a free-standing (011) film of 12 cation layers cut from polar orthorhombic (Pca21) HfO2, polar axis c, 1×2 cell, with 1 × (O²⁻ added on the positive face and O²⁻ taken off on the negative face) per 74 Å² cell by one-shot HSE06 on r2SCAN+rVV10 orbitals and geometries (remark: not checked against measurements) → E_surf (mean of both faces) 1.60 J m-2, relative energy ΔE referenced to monoclinic P21/c bulk 381.2 meV per cation, E(parent bulk) − E(monoclinic P21/c bulk) 71.9 meV per cation, surface charge-pair formation energy E_f with respect to the clean film (per pair, negative when favoured) -3.287 eV, shift in bulk-based ionization potential from the bare-slab value (averaged over both surfaces) -0.25 eV
free-standing rutile (P42/mnm) TiO2(001) slab with 12 cation layers, uncovered surfaces by PBEsol on r2SCAN+rVV10 geometries (remark: not checked against measurements) → E_surf (mean of both faces) 1.33 J m-2, absolute vacuum-level difference between the two surfaces 0.02 eV
free-standing (101) slab of polar orthorhombic (Pca21) ZrO2 with 8 cation layers, polar axis ∥ c, H2O adsorbed on both sides (1 per side per 37 Å² cell), the positive side losing 1 H⁺ per cell to the negative side by one-shot HSE06 on r2SCAN+rVV10 orbitals and geometries (remark: not checked against measurements) → E_surf (mean of both faces, relative to the crystal and free H2O at 0 K) 0.83 J m-2, ΔE vs. bulk m-phase (P21/c) and free H2O at 0 K 302.6 meV per cation, E(parent bulk) − E(monoclinic P21/c bulk) 62.4 meV per cation, change in total energy per cell when the adsorbate-free film takes up H2O (negative if stabilizing) -4.396 eV
a free-standing (110) film of 6 cation layers cut from tetragonal (P42/nmc) Hf0.5Zr0.5O2, indexed on a 3.6 × 3.6 × 5.2 Å cell, Hf and Zr in alternate planes, with 1 × (O replaced by 2 F) on each face per 26 Å² cell by LDA on r2SCAN+rVV10 geometries (remark: not checked against measurements; it may have no barrier to the lower form; only metastable) → E_surf (mean of both faces, relative to the crystal and free HF and H2O at 0 K) 0.41 J m-2, E − E_ref (ref.: bulk monoclinic P21/c with isolated HF and H2O at 0 K) 196.9 meV per cation, E_sub per substitution of 2 F for one O on the pristine slab, using HF and producing H2O (negative when energetically favoured) -2.909 eV, absolute vacuum-level difference between the two surfaces 0.05 eV
VSi2 (P6222, hexagonal), (20-21) face, outer planes as cut: VSi2/VSi2/Si/VSi at depths of 0.0/0.6/1.2/1.3 Å by rev-vdW-DF2 (remark: not checked against measurements) → E_surf 2.56 J m-2
NbSi2 (P6422, hexagonal), (10-10) face, outer planes as cut: Si/Nb2/Si/Si2 at depths of 0.0/0.8/1.5/2.2 Å by RPBE//rev-vdW-DF2 (remark: not checked against measurements) → E_surf (at mid-range chemical potentials) 2.32 J m-2
a free-standing (110) film of 3 cation layers cut from zinc blende (F-43m) GaN, indexed on a 4.5 × 4.5 × 4.5 Å cell, bare by PBEsol on r2SCAN+rVV10 geometries (remark: not checked against measurements) → E_surf (mean of both faces) 2.01 J m-2, relative energy (bulk P63mc wurtzite taken as zero) 1211.0 meV per cation, energy of the crystal that it was cut from relative to the bulk wurtzite (P63mc) phase 11.9 meV per cation, absolute vacuum-level difference between the two surfaces 0.00 eV
ScSi (Cmcm, orthorhombic), (010) face, outer planes as cut: Sc/Si/Si/Sc at depths of 0.0/0.6/2.2/2.7 Å, axes: 4.0 × 9.9 × 3.7 Å by r2SCAN+rVV10//rev-vdW-DF2 (remark: not checked against measurements) → E_surf 1.39 J m-2
CoSi2 (Fm-3m, cubic), (311) face, outer planes as cut: Si/Si/Co/Si at depths of 0.0/0.8/1.2/1.6 Å by RPBE//rev-vdW-DF2 (remark: not checked against measurements) → E_surf (at mid-range chemical potentials) 1.57 J m-2
(100)-cut slab of B1-AlN (Fm-3m) with 6 cationic layers and vacuum on both sides, uncovered surfaces by r2SCAN+rVV10 (remark: not checked against measurements) → E_surf (mean of both faces) 1.81 J m-2, relative energy (bulk P63mc wurtzite taken as zero) 595.3 meV per cation, energy of the crystal that it was cut from relative to the bulk wurtzite (P63mc) phase 289.1 meV per cation, absolute vacuum-level difference between the two surfaces 0.01 eV
RuAl (Pm-3m), (401) surface, unreconstructed, vicinal to Al-ended (100), second lowest-energy edge termination in PBEsol at midway chemical potentials, whose least coordinated atom is Al with 8 neighbours, with 0.5 fewer Al atoms per period than the crystal and its terraces would have by LDA on rescaled PBEsol geometries (remark: not checked against measurements) → E_surf (chemical potentials midway between the pure elements' limits) 1.88 J m-2
freestanding 6-cation-layer (-201) slab cleaved from bulk C2/m β-Ga2O3, indices referred to a 12.2 × 3.0 × 5.8 Å cell, in-plane lattice parameters optimized, as-cut areas used, clean surfaces by r2SCAN on r2SCAN+rVV10 geometries (remark: not checked against measurements) → E_surf (mean of both faces) 1.05 J m-2, energy relative to the bulk β (C2/m) phase 245.2 meV per cation, absolute vacuum-level difference between the two surfaces 0.00 eV
CuAl (C2/m), (310) surface, outer planes as cut: Al/Al/Al/Cu at depths of 0.0/0.1/0.2/0.5 Å, axes: 12.1 × 4.1 × 6.9 Å by RPBE//rev-vdW-DF2 (remark: not checked against measurements) → E_surf (at mid-range chemical potentials) 1.21 J m-2
(100)-cut slab of B1-ZnO (Fm-3m) with 5 cationic layers and vacuum on both sides, uncovered surfaces by r2SCAN on r2SCAN+rVV10 geometries (remark: not checked against measurements) → E_surf (mean of both faces) 0.83 J m-2, relative energy (bulk P63mc wurtzite taken as zero) 390.6 meV per cation, energy of the crystal that it was cut from relative to the bulk wurtzite (P63mc) phase 203.3 meV per cation, absolute vacuum-level difference between the two surfaces 0.01 eV
a free-standing (001) film of 6 cation layers cut from θ (C2/m) Al2O3, indexed on a 11.8 × 2.9 × 5.6 Å cell, at -2% biaxial strain, bare by r2SCAN+rVV10 (remark: not checked against measurements) → E_surf (mean of both faces, relative to the equally strained crystal) 2.52 J m-2, energy relative to the bulk α (corundum, R-3c) phase without strain 532.1 meV per cation, energy of the equally strained crystal that it was cut from relative to the bulk α (corundum, R-3c) phase without strain 101.8 meV per cation, absolute vacuum-level difference between the two surfaces 0.00 eV